Relaxed structures from a DFT study of interstitial Ni at the perfect basal screw dislocation in GaN (P63mc)

They can include metastable forms and reference structures, such as a clean host or a free molecule. Learned potentials proposed many of the starting structures, and made any amorphous part.

The defect in the dipole's cell (Ga288N288Ni), relaxed in r2SCAN:
577
Lattice="16.6421 -15.5336 1.5917 16.5744 15.5336 -1.592 0 0 12.7345" pbc="T T T"
N 23.265 7.458 -0.704
Ga 10.365 8.082 -0.613
N 12.206 7.449 -0.465
Ga 21.429 8.103 -0.532
N 21.436 10.052 -0.499
Ga 12.207 10.676 -0.465
N 21.422 4.888 -0.432
Ga 12.218 5.499 -0.416
N 17.735 7.464 -0.415
Ga 15.895 8.095 -0.398
N 15.902 10.044 -0.391
Ga 17.74 10.684 -0.393
Ga 21.384 2.939 -0.302
N 15.896 4.868 -0.324
Ga 17.729 5.516 -0.344
N 17.74 12.633 -0.313
Ga 15.902 13.268 -0.278
N 12.202 2.26 -0.191
N 17.702 2.277 -0.174
Ga 15.873 2.92 -0.167
N 15.888 -0.322 0.109
N 21.364 -0.323 0.123
Ga 17.7 0.329 0.058
Ga 23.173 0.341 0.138
Ga 12.235 0.316 0.171
N 3.867 2.275 0.217
Ga 29.753 2.919 0.215
N 17.753 -2.91 0.301
Ga 15.916 -2.271 0.283
N 12.243 -2.917 0.381
Ga 21.436 -2.28 0.393
N 10.427 -0.325 0.373
N 25.997 2.266 0.363
Ga 10.411 -2.269 0.527
N 10.404 -5.492 0.647
N 23.259 -2.941 0.611
Ga 7.61 2.901 0.565
N 7.613 4.85 0.617
Ga 26.054 5.517 0.613
Ga 23.293 -4.88 0.653
Ga 6.702 -4.845 0.932
Ga 24.213 2.953 0.93
N 24.221 4.889 0.937
Ga 24.199 8.092 0.872
N 27.012 -5.5 0.966
N 6.692 -2.892 0.963
Ga 9.443 5.485 0.969
N 9.43 7.436 0.961
Ga 27.012 -2.247 1.127
N 20.495 7.481 1.073
Ga 13.135 8.088 1.132
N 13.142 10.037 1.126
Ga 20.505 10.682 1.112
N 28.848 -2.907 1.241
Ga 4.857 -2.271 1.178
N 9.393 2.245 1.242
N 13.145 4.858 1.197
Ga 20.483 5.541 1.151
N 14.975 7.455 1.194
Ga 18.655 8.105 1.17
N 18.663 10.052 1.19
Ga 14.978 10.678 1.204
N 27.045 -0.293 1.331
Ga 6.648 0.349 1.321
N 20.434 2.291 1.331
N 18.651 4.884 1.253
Ga 14.977 5.506 1.259
N 14.984 12.627 1.298
Ga 18.663 13.269 1.287
N 4.844 -0.32 1.399
N 14.963 2.271 1.446
Ga 13.13 2.911 1.391
Ga 18.609 2.937 1.394
N 32.554 -0.316 1.481
Ga 1.162 0.33 1.496
Ga 28.876 0.328 1.461
Ga 20.366 0.346 1.625
N 15.011 -13.26 1.744
N 18.588 -0.327 1.674
Ga 14.986 0.322 1.695
Ga 18.687 -12.611 1.764
N 24.128 -0.369 1.809
N 13.165 -0.324 1.779
N 28.818 2.277 1.8
Ga 4.799 2.925 1.848
N 18.699 -10.662 1.919
Ga 15.019 -10.027 1.928
N 15.002 -2.909 1.895
Ga 13.165 -2.272 1.947
Ga 18.67 -2.276 1.887
Ga 26.996 2.954 1.932
N 13.184 -10.668 1.994
Ga 20.536 -10.025 2.005
N 15.009 -8.078 1.994
Ga 18.693 -7.439 2.009
N 18.69 -5.489 1.993
Ga 15.006 -4.858 1.987
N 20.513 -2.906 1.993
Ga 9.445 0.317 1.957
N 6.593 2.241 2.031
N 20.531 -8.078 2.098
Ga 13.168 -7.443 2.059
N 13.169 -5.496 2.07
Ga 20.531 -4.859 2.065
N 9.465 -8.071 2.226
N 9.463 -2.905 2.161
Ga 24.198 -2.311 2.204
N 26.997 4.883 2.166
Ga 6.664 5.486 2.199
Ga 24.235 -7.452 2.311
N 24.238 -5.496 2.281
Ga 9.471 -4.856 2.253
N 7.633 -5.488 2.502
Ga 26.078 -4.859 2.546
Ga 7.641 -2.256 2.545
N 23.268 7.446 2.484
N 23.157 2.443 2.603
N 10.388 4.848 2.6
Ga 23.274 5.489 2.56
Ga 10.371 8.069 2.565
N 26.054 -2.905 2.657
N 21.402 4.941 2.75
N 12.212 7.444 2.716
Ga 21.432 8.095 2.657
N 21.436 10.047 2.686
Ga 12.218 10.668 2.715
N 3.925 -2.9 2.769
N 7.69 -0.313 2.76
Ga 10.376 2.905 2.832
Ga 12.22 5.495 2.767
Ga 17.735 5.517 2.847
N 17.738 7.464 2.771
Ga 15.897 8.094 2.786
N 15.902 10.043 2.792
Ga 17.74 10.685 2.792
Ga 29.789 -2.265 2.856
Ga 22.877 0.607 2.896
Ga 21.326 3.025 2.873
N 15.901 4.867 2.862
N 17.741 12.634 2.872
Ga 15.904 13.268 2.907
N 29.82 -0.314 3.031
Ga 3.909 0.339 3.04
Ga 26.273 0.442 3.003
N 12.202 2.261 2.994
N 17.718 2.28 3.023
Ga 15.884 2.918 3.024
N 2.087 -0.315 3.062
Ga 31.639 0.328 3.09
N 17.765 -13.258 3.334
Ga 15.935 -12.614 3.347
N 15.909 -0.317 3.306
N 21.27 -0.305 3.262
Ga 17.73 0.331 3.273
Ga 12.235 0.316 3.357
N 3.866 2.274 3.4
Ga 29.755 2.923 3.4
N 15.941 -10.665 3.507
Ga 17.776 -10.024 3.516
N 17.759 -2.901 3.495
Ga 15.92 -2.267 3.471
N 21.465 -10.659 3.597
Ga 12.259 -10.02 3.606
N 17.771 -8.074 3.595
Ga 15.931 -7.44 3.585
N 15.93 -5.491 3.582
Ga 17.768 -4.853 3.576
N 12.243 -2.918 3.566
Ga 21.454 -2.258 3.581
N 10.427 -0.326 3.557
N 26.061 2.332 3.554
N 12.242 -8.074 3.66
Ga 21.462 -7.449 3.703
N 21.46 -5.498 3.676
Ga 12.242 -4.865 3.668
Ga 10.411 -2.269 3.711
Ga 7.61 2.901 3.748
Ga 10.398 -7.448 3.81
N 10.403 -5.496 3.833
Ni 24.466 -0.518 3.78
N 7.613 4.85 3.8
Ga 26.048 5.481 3.811
N 23.301 -8.094 3.88
Ga 23.299 -4.865 3.857
N 23.279 -2.907 3.861
N 27.025 -5.518 4.136
Ga 6.7 -4.846 4.117
N 6.691 -2.892 4.147
N 24.218 4.827 4.135
N 9.435 7.436 4.147
Ga 24.203 8.086 4.056
Ga 24.221 2.847 4.163
Ga 9.444 5.484 4.154
Ga 27.037 -2.26 4.307
N 20.498 7.478 4.269
Ga 13.136 8.082 4.317
N 13.143 10.03 4.312
Ga 20.506 10.68 4.296
N 28.872 -2.92 4.418
Ga 4.856 -2.271 4.362
N 9.392 2.245 4.425
N 13.147 4.856 4.381
N 18.66 4.879 4.443
Ga 14.98 5.503 4.443
Ga 20.492 5.537 4.364
N 14.977 7.452 4.378
Ga 18.658 8.103 4.357
N 18.664 10.051 4.374
Ga 14.98 10.674 4.389
Ga 6.647 0.349 4.505
N 20.476 2.297 4.522
N 14.989 12.622 4.484
Ga 18.663 13.268 4.473
N 4.842 -0.32 4.582
N 27.183 -0.318 4.564
N 14.965 2.271 4.631
Ga 13.132 2.91 4.575
Ga 18.641 2.929 4.593
N 32.555 -0.315 4.669
Ga 1.164 0.33 4.681
Ga 28.958 0.33 4.677
N 15.014 -13.257 4.926
Ga 18.686 -12.611 4.946
N 18.67 -0.308 4.888
Ga 14.989 0.322 4.882
Ga 20.492 0.356 4.881
N 13.168 -0.324 4.964
N 28.848 2.276 4.995
Ga 4.798 2.924 5.031
N 18.699 -10.662 5.101
Ga 15.019 -10.027 5.112
N 15.003 -2.909 5.079
Ga 13.165 -2.273 5.131
Ga 18.686 -2.261 5.076
Ga 9.444 0.317 5.14
N 13.182 -10.664 5.176
Ga 20.535 -10.025 5.187
N 15.01 -8.077 5.177
Ga 13.169 -7.443 5.245
Ga 18.695 -7.438 5.192
N 18.695 -5.487 5.177
Ga 15.006 -4.858 5.172
Ga 20.535 -4.853 5.248
N 20.523 -2.895 5.177
N 6.593 2.241 5.214
Ga 27.014 2.919 5.168
N 20.531 -8.078 5.28
N 13.17 -5.496 5.255
N 9.461 -2.906 5.345
N 9.464 -8.094 5.414
Ga 9.471 -4.856 5.438
N 27.001 4.861 5.37
Ga 6.664 5.484 5.383
Ga 24.238 -7.459 5.495
N 24.251 -5.503 5.472
Ga 24.309 -2.403 5.548
N 24.567 -0.511 5.593
N 7.634 -5.493 5.686
Ga 26.114 -4.91 5.733
Ga 7.64 -2.256 5.729
Ga 23.283 5.48 5.737
N 23.272 7.438 5.667
N 10.388 4.846 5.785
Ga 10.372 8.063 5.762
Ga 21.437 8.095 5.844
N 26.144 -2.986 5.855
N 7.688 -0.313 5.944
N 23.229 2.212 5.877
N 21.437 4.874 5.936
N 12.214 7.44 5.902
N 21.438 10.046 5.871
Ga 12.221 10.656 5.905
N 3.925 -2.902 5.954
Ga 29.794 -2.276 6.044
Ga 10.376 2.903 6.015
N 15.902 4.865 6.047
Ga 12.221 5.493 5.952
Ga 17.737 5.511 6.032
N 17.738 7.46 5.955
Ga 15.898 8.092 5.971
N 15.903 10.04 5.979
Ga 17.741 10.682 5.977
Ga 21.428 2.922 6.075
N 17.742 12.631 6.058
Ga 15.905 13.265 6.094
N 2.087 -0.316 6.248
Ga 3.909 0.339 6.224
Ga 26.193 0.286 6.195
N 12.202 2.26 6.176
N 17.721 2.277 6.204
Ga 15.888 2.917 6.206
N 29.844 -0.329 6.255
Ga 31.652 0.325 6.293
N 17.767 -13.258 6.518
Ga 15.937 -12.615 6.532
N 15.92 -0.317 6.488
N 21.467 -0.326 6.507
Ga 12.234 0.316 6.539
Ga 17.746 0.33 6.455
Ga 23.281 0.331 6.617
N 3.866 2.273 6.584
Ga 29.767 2.919 6.594
N 15.941 -10.665 6.69
Ga 17.777 -10.024 6.699
N 12.241 -2.92 6.749
N 17.762 -2.902 6.674
Ga 15.924 -2.268 6.654
N 10.426 -0.326 6.74
N 21.464 -10.66 6.781
Ga 12.259 -10.029 6.795
N 12.242 -8.08 6.844
N 17.772 -8.075 6.777
Ga 15.932 -7.441 6.768
N 15.932 -5.492 6.765
Ga 17.77 -4.853 6.758
Ga 21.47 -2.283 6.769
N 26.047 2.237 6.756
Ga 21.461 -7.453 6.886
N 21.461 -5.503 6.859
Ga 12.241 -4.866 6.851
Ga 10.41 -2.27 6.895
Ga 7.609 2.899 6.932
Ga 10.398 -7.453 6.992
N 10.402 -5.501 7.016
N 7.613 4.848 6.984
Ga 26.058 5.489 6.998
N 23.302 -8.096 7.065
Ga 23.304 -4.894 7.056
N 23.282 -2.953 7.069
Ga 24.204 8.083 7.238
N 27.028 -5.528 7.348
Ga 6.702 -4.847 7.3
N 6.692 -2.893 7.33
N 24.226 4.839 7.322
Ga 9.444 5.48 7.34
N 9.434 7.429 7.337
Ga 24.24 2.885 7.357
N 20.502 7.46 7.445
Ga 4.857 -2.272 7.546
Ga 27.051 -2.296 7.499
Ga 20.504 5.511 7.53
Ga 13.137 8.082 7.503
Ga 18.663 8.096 7.539
N 13.144 10.029 7.504
Ga 20.507 10.68 7.48
N 28.882 -2.933 7.612
N 9.392 2.245 7.609
N 13.145 4.857 7.567
N 18.666 4.872 7.624
Ga 14.979 5.502 7.626
N 14.977 7.451 7.563
N 18.667 10.045 7.558
Ga 14.98 10.674 7.575
N 27.123 -0.357 7.75
Ga 6.646 0.349 7.689
N 20.476 2.27 7.701
N 14.985 12.622 7.671
Ga 18.664 13.267 7.657
N 4.842 -0.321 7.767
N 14.963 2.27 7.81
Ga 13.131 2.91 7.758
Ga 18.65 2.921 7.769
N 32.562 -0.32 7.866
Ga 1.167 0.329 7.871
Ga 28.907 0.316 7.862
N 15.025 -13.259 8.115
Ga 18.686 -12.612 8.131
N 13.168 -0.325 8.144
N 18.687 -0.315 8.062
Ga 14.989 0.322 8.059
Ga 20.517 0.332 8.056
N 28.839 2.266 8.177
Ga 4.798 2.923 8.215
N 18.699 -10.662 8.285
Ga 15.021 -10.028 8.297
N 15.002 -2.91 8.26
Ga 13.165 -2.274 8.312
Ga 18.688 -2.267 8.256
Ga 9.442 0.316 8.323
Ga 27.005 2.902 8.343
N 13.187 -10.668 8.364
Ga 20.536 -10.025 8.371
N 15.01 -8.078 8.36
Ga 13.169 -7.447 8.428
Ga 18.694 -7.44 8.376
N 13.169 -5.499 8.438
N 18.694 -5.49 8.359
Ga 15.006 -4.859 8.354
Ga 20.535 -4.858 8.433
N 20.523 -2.905 8.36
N 24.33 -0.326 8.445
N 6.593 2.24 8.398
N 20.532 -8.078 8.465
N 9.461 -2.908 8.527
N 9.466 -8.092 8.6
Ga 9.471 -4.858 8.62
Ga 24.259 -2.259 8.642
N 27.001 4.85 8.552
Ga 6.663 5.482 8.567
Ga 24.24 -7.466 8.683
N 24.25 -5.518 8.66
N 23.27 7.441 8.849
N 7.634 -5.495 8.869
Ga 26.085 -4.873 8.917
Ga 7.641 -2.257 8.912
Ga 23.275 5.485 8.921
Ga 10.367 8.078 8.942
N 26.078 -2.926 9.034
N 10.388 4.845 8.97
Ga 21.433 8.091 9.022
N 3.926 -2.902 9.138
N 7.688 -0.314 9.127
N 23.2 2.241 9.069
N 21.429 4.876 9.12
Ga 12.217 5.497 9.135
N 12.208 7.447 9.087
N 17.738 7.459 9.136
N 21.438 10.043 9.053
Ga 12.211 10.667 9.087
Ga 29.791 -2.275 9.232
Ga 10.375 2.903 9.199
N 15.901 4.866 9.229
Ga 17.737 5.51 9.209
Ga 15.898 8.092 9.154
N 15.903 10.041 9.164
Ga 17.741 10.681 9.16
N 17.74 12.63 9.241
Ga 26.06 0.298 9.294
Ga 21.404 2.925 9.258
Ga 15.903 13.266 9.278
N 2.09 -0.317 9.436
N 29.817 -0.328 9.435
Ga 3.911 0.339 9.409
N 12.2 2.26 9.359
N 17.717 2.275 9.379
Ga 15.885 2.916 9.385
Ga 31.633 0.323 9.475
Ga 17.74 0.328 9.621
N 17.771 -13.259 9.704
Ga 15.941 -12.616 9.72
N 15.915 -0.319 9.664
N 21.434 -0.325 9.706
Ga 12.232 0.315 9.72
Ga 15.921 -2.269 9.834
Ga 23.241 0.35 9.804
N 3.867 2.274 9.769
Ga 29.759 2.915 9.776
N 15.943 -10.667 9.876
Ga 17.778 -10.025 9.883
N 15.93 -5.494 9.947
Ga 17.767 -4.856 9.94
N 12.241 -2.92 9.931
N 17.758 -2.906 9.852
N 10.424 -0.326 9.922
N 26.011 2.245 9.923
N 21.464 -10.662 9.964
Ga 12.258 -10.033 9.979
N 12.241 -8.083 10.028
N 17.771 -8.077 9.96
Ga 15.931 -7.443 9.952
N 21.467 -5.497 10.042
Ga 12.242 -4.866 10.034
Ga 21.458 -2.28 9.953
Ga 21.465 -7.449 10.07
Ga 10.41 -2.269 10.077
Ga 7.611 2.9 10.117
N 23.3 -8.101 10.25
Ga 10.4 -7.449 10.175
N 10.403 -5.498 10.199
Ga 23.307 -4.859 10.218
N 23.288 -2.909 10.2
N 7.614 4.849 10.169
Ga 26.055 5.494 10.176
Ga 24.203 8.09 10.419
N 27.015 -5.505 10.524
Ga 6.702 -4.848 10.483
N 6.692 -2.894 10.514
Ga 24.218 2.908 10.53
N 24.22 4.857 10.505
Ga 9.444 5.485 10.522
N 9.432 7.436 10.517
N 20.499 7.464 10.627
Ga 4.858 -2.271 10.729
Ga 27.023 -2.267 10.672
N 13.143 4.859 10.749
Ga 20.495 5.516 10.71
N 14.973 7.455 10.745
Ga 13.133 8.089 10.686
Ga 18.66 8.098 10.721
N 13.138 10.037 10.684
N 18.666 10.047 10.741
Ga 20.506 10.682 10.661
N 28.856 -2.92 10.792
N 9.393 2.245 10.793
N 18.657 4.876 10.807
Ga 14.976 5.505 10.807
Ga 14.975 10.677 10.757
Ga 18.664 13.269 10.839
N 27.041 -0.325 10.885
Ga 6.649 0.35 10.872
N 20.452 2.277 10.885
Ga 13.127 2.912 10.94
Ga 18.631 2.927 10.949
N 14.976 12.626 10.852
N 4.845 -0.321 10.951
N 32.555 -0.319 11.045
Ga 28.853 0.318 11.024
N 14.959 2.27 10.99
Ga 1.162 0.329 11.052
N 18.647 -0.319 11.239
Ga 14.979 0.321 11.234
Ga 20.463 0.338 11.222
N 15.018 -13.261 11.298
Ga 18.688 -12.612 11.316
N 13.161 -0.325 11.324
N 15 -2.912 11.441
Ga 18.676 -2.271 11.436
N 28.82 2.268 11.354
Ga 4.799 2.925 11.399
N 13.186 -10.671 11.548
N 18.7 -10.662 11.47
Ga 15.02 -10.029 11.48
N 15.009 -8.08 11.544
N 18.69 -5.494 11.541
Ga 15.005 -4.86 11.536
N 20.509 -2.911 11.537
Ga 13.164 -2.273 11.495
N 24.295 -0.324 11.532
Ga 9.444 0.316 11.507
Ga 26.988 2.905 11.507
Ga 20.536 -10.025 11.554
N 20.531 -8.079 11.646
Ga 13.168 -7.447 11.611
Ga 18.693 -7.442 11.558
N 13.168 -5.499 11.621
Ga 20.53 -4.863 11.613
N 6.594 2.241 11.582
N 9.462 -2.905 11.711
N 26.997 4.854 11.729
N 9.465 -8.087 11.781
N 24.246 -5.508 11.828
Ga 9.472 -4.854 11.802
Ga 24.239 -2.265 11.797
Ga 6.664 5.487 11.75
Ga 24.238 -7.459 11.86
N 7.635 -5.49 12.052
Ga 26.078 -4.856 12.1
Ga 7.641 -2.256 12.095
Ga 23.265 5.51 12.099
N 26.063 -2.902 12.217
N 23.18 2.251 12.23
N 10.388 4.847 12.152
N 3.926 -2.9 12.32
N 7.69 -0.313 12.311
Ga 29.779 -2.27 12.41
Ga 10.376 2.904 12.383
Ga 26.019 0.319 12.483
N 2.09 -0.316 12.615
N 29.796 -0.321 12.593
Ga 3.911 0.34 12.591
Ga 31.621 0.324 12.647
N 17.768 -13.258 12.887
Ga 15.937 -12.616 12.902
N 15.942 -10.667 13.059
N 21.465 -10.659 13.148
Ga 17.777 -10.025 13.067
N 17.771 -8.076 13.145
Ga 15.93 -7.442 13.135
N 15.928 -5.494 13.131
Ga 17.766 -4.859 13.123
Ga 12.255 -10.031 13.159
N 12.24 -8.08 13.211
N 21.454 -5.506 13.225
Ga 12.243 -4.863 13.217
Ga 21.459 -7.454 13.254
N 23.3 -8.094 13.431
Ga 10.401 -7.441 13.356
